formula, space group, case, method, remark, result, experiment
Ga₂Al₃P₅, "C2, No. 5", -, HSE06, -, volume 20 Å³/atom, -
Lu₂Ge₂O₇ (lutetium pyrogermanate), "C2/m, No. 12", -, HSE06, -, formation energy -2.7 eV/atom, -
GaAlNAs, "Cm, No. 8", -, vdW-DF2, -, density of states within about 0.4 eV of the Fermi level 0.073 states/eV per atom, -
Ga4Al2N3AsP2, R3, -, PBEsol, -, formation energy -0.4 eV/atom, -
Ti₄As₃, "I-43d, No. 220", "Ga-on-As substitution, 1 out of 12", PBEsol, -, substitution energy 1.0 eV, -
FeCo₄(110) surface, "I4/m, No. 87", 13.2 Å slab, BEEF-vdW, -, density of states within about 0.2 eV of the Fermi level 1.107 states/eV per atom; spin polarisation near the Fermi level -74.87 %; largest spin moment on one atom 2.649 μB, -
Cd₅Hg₃Se₆Te₂, "P1, No. 1", "neutral Hg monovacancy (next to 4 Se), 32 atoms per supercell, pure elements as reference", AM05, doubtful: it includes the strain energy of another functional's geometry, formation energy 2.2 eV, -
Ca₃Pd₂Au₇, "C2/m, No. 12", "Sr-on-Ca substitution (20-fold site), 1 out of 9", r2SCAN, -, density of states within about 0.4 eV of the Fermi level 0.360 states/eV per atom, -
Cd₃S₂Se(010) surface, "Cc, No. 9", 3.6 Å slab, HSE06, -, electron affinity 3.4 eV, -
W₃MoCu₂Al₁₀, "P4/mmm, No. 123", "Zn-on-Al substitution (next to 6 Al, 2 Cu, 1 Mo and 3 W), 1 out of 20", r2SCAN, -, lattice constant a 5.296 Å; lattice constant c 8.245 Å; mean distance from the doped site to its 12 nearest neighbours 2.726 Å; change in volume per atom -0.196 %, -
TiTe₂ (titanium ditelluride), "P6₃mc, No. 186", -, r2SCAN+D3(BJ), -, formation energy -0.8 eV/atom, "TiTe2 (P-3m1): formation enthalpy = -50.9 kcal/mol, or -0.736 eV/atom"
Sn₃GeSSe₇, "Cm, No. 8", "nanosheet, layer count 1", HISS, doubtful, electron affinity 5.3 eV, -
K₂CN₂ (potassium cyanamide), "C2/m, No. 12", "(100) surface, 10.9 Å slab", PBEsol+D3(BJ), doubtful: it includes the strain energy of another functional's geometry, surface energy 0.7 J/m2, -
zincblende zinc telluride, -, "Rh-on-Zn substitution, 1 out of 16", GW (G₀W₀@r2SCAN), -, theoretical gap between filled and empty levels 0.998 eV, -
Ru₂IrSi₃(110) surface, "P4/mmm, No. 123", 10.4 Å slab, TM, doubtful: it includes the strain energy of another functional's geometry, surface energy 1.4 J/m2, -
RbTlIn₂ICl₃, "Pm, No. 6", -, PBEsol, -, volume 35 Å³/atom, -
BaRu₂Ge₂(100) surface, "Fddd, No. 70", 11.0 Å slab, BEEF-vdW, doubtful: it includes the strain energy of another functional's geometry, surface energy 1.3 J/m2, -
Nb₂WVS₈, "Pmm2, No. 25", "neutral vanadium on the Nb site (site 2 of 2), supercell of 24 atoms", PBEsol, -, density of states within about 0.4 eV of the Fermi level 0.582 states/eV per atom; spin polarisation near the Fermi level -1.33 %; net spin moment of the cell 1.429 μB; largest spin moment on one atom 0.820 μB, -
Ti₃Cu₄Al₂, "P-3m1, No. 164", "Cd-on-Al substitution, 1 out of 8", r2SCAN, -, density of states within about 0.4 eV of the Fermi level 0.434 states/eV per atom; spin polarisation near the Fermi level 2.12 %; net spin moment of the cell 7.344 μB; largest spin moment on one atom 0.843 μB, -
Pb₂TaRuO₆(11-20) surface, "R-3, No. 148", 5.6 Å slab, HSE06, -, ionization potential 4.9 eV, -
Zn₈S₅Se₃, "R3m, No. 160", "neutral Zn monovacancy (site 8 of 8), supercell of 48 atoms", PBEsol, -, theoretical widest gap near the Fermi level 1.377 eV; theoretical gap between filled and empty levels 0.000 eV, -
Mg₂Y₆C(001) surface, "C2/m, No. 12", 11.4 Å slab, PBEsol, -, work function 3.7 eV, -
CoNiCuAl3, P4mm, -, PBEsol, -, lowest optical phonon at the zone centre (negative if imaginary) 134.4 cm⁻¹, -
Mg₄RhPd₂Au(11-20) surface, "R-3m, No. 166", 11.1 Å slab, PBEsol, -, theoretical band gap 0.0 eV, -
InGa3Al2N6, P31m, "(10-10) surface, 9.6 Å film", N12-SX, -, theoretical smallest direct gap 3.307 eV, -
Sr₆Hg₄Sn₃Ge, "C2, No. 5", -, r2SCAN, -, density of states within about 0.4 eV of the Fermi level 0.491 states/eV per atom, -
Tl₂TcF₆, "P-3m1, No. 164", "Pb-on-Tl substitution, 1 out of 6", LDA, "doubtful: the average over energy may be far from the value at the Fermi level itself, and can even change the other way", density of states within about 0.4 eV of the Fermi level 0.911 states/eV per atom, -
Ca₃LaPd₄, "P4/mmm, No. 123", "Y-on-Ca substitution (next to 6 Ca and 8 Pd), 1 out of 12", PBEsol, -, density of states within about 0.4 eV of the Fermi level 0.405 states/eV per atom, -
Ca₂ZnCdAs₂, "P2/m, No. 10", -, PBEsol, -, electron effective mass 0.30 m_e, -
Mg₂Cd₃S₃Te₂, "Cm, No. 8", "neutral S monovacancy (site 1 of 3), 30 atoms per supercell, pure elements as reference", PBEsol, -, formation energy 4.1 eV, -
ZnCo₃Te₄O₁₂, "P-1, No. 2", -, N12, not the ground state, largest spin moment on one atom 2.490 μB; energy of mixing from CoTeO3 and ZnTeO3 in the Pnma structure 1.576 meV/atom, -
MgHg₃SeTe₃, "R3m, No. 160", "As-on-Te substitution (next to 1 Hg and 3 Mg), 1 out of 12", LDA, -, substitution energy 1.2 eV, -